band alignment in G0W0 (on r²SCAN's bands) run on Li₂PbZnO₄ (Pmn2₁), (010) face finished: ionisation energy by G0W0 at the most stable face = 7.40 eV, electron affinity by G0W0 = 4.65 eV
r²SCAN+rVV10 run on Cu3Au-type PtCu₃ finished: net magnetic moment = 0.00 μB/atom
PySCF (B3LYP, small basis) run on GeMe2(NHMe)2, 330 °C finished: saddle energy on oxide = 0.14 eV, reaction energy on oxide = -0.58 eV, log10 of the selectivity for oxide = 8.92, log10 of the exposure that coats the hole, in Pa·s = 3.67
r2SCAN run on perovskite KMgF3 (Pm-3m) finished: density = 3.19 g/cm³, energy above competing phases = -24 meV/atom, cohesive energy = 4.61 eV/atom; vs expt.: density 3.151 g/cm³ (perovskite, single crystal, 298 K, bulk density)
Our DFT code (rVV10) run on AlPO₄ cancrinite framework at a temperature of 480 K and a pressure of 6 bar, pure-component SF₆ finished: heat of adsorption = 60.4 kJ/mol, barrier through the crystal = 0.620 RT
RPBE run on ScCoSn (Pnma), (101) face finished: adsorption energy of whole N2 in RPBE = -0.85 eV
PBE run on AcIr₂P (P6₂22) finished: volume = 19.8 Å³/atom
r2SCAN run on BaIr2As2 (I4/mmm), (001) surface, another cut finished: surface energy = 0.69 J/m2
RPBE run on OsRh₂Ir₂ (C2/m), (21-1) face finished: adsorption energy of N by RPBE = -0.48 eV, adsorption energy of O by RPBE = 0.37 eV, adsorption energy of N less that of O by RPBE = -0.85 eV
r²SCAN+rVV10 run on CaAcTeI₃ (P2₁/m), (001) face finished: ionization energy = 6.29 eV
r2SCAN run on CsIrGe (P6₃/mmc) finished: formation energy = -0.04 eV/atom
r²SCAN+rVV10 run on Tl₃AsS₄ (I-43m), (100) face finished: semilocal ionisation energy = 5.72 eV, semilocal electron affinity = 4.23 eV
r2SCAN run on Ta₁₂Ge₁₆Si₈H (P1), NSP calculation finished: formation energy = -0.23 eV/atom
r2SCAN run on beta-PtO2 (Pnnm) finished: formation energy = -0.62 eV/atom; vs expt.: PtO2 (phase not stated): formation enthalpy -134 kJ/mol (298 K)
VASP (PBEsol with hybrid band edges) run on magnesium-doped GaP with a dopant concentration of 10^19.3 cm⁻³, annealed at 475 °C after growth at 1000 °C, an anion share of 0.6 and a hydrogen partial pressure of 10^−1 bar finished: log10 of the holes per cm³ = 18.76, acceptor level = 0.0392 eV, supersaturation = 0.277 eV
r2SCAN run on Eu₂Ir₂GaC (Immm) finished: net magnetic moment = 2.27 μB/atom